Within LAK on r²SCAN geometries, an O atom (bonded to 2 In and 2 Ga; 3.32 Å from the defect) at interstitial H (charge -1; as H on metal; nearest metals In at 1.9 Å, In at 2.3 Å, Ga at 3.0 Å, Ga at 3.1 Å and In at 3.2 Å) in amorphous In-Ga oxide (In:Ga = 2:1) (remark: such values missed their lab check; a learned potential made the glass; usually not the lowest form at this charge) is found to have a ¹⁷O QCC (C_Q) of -2.12 MHz.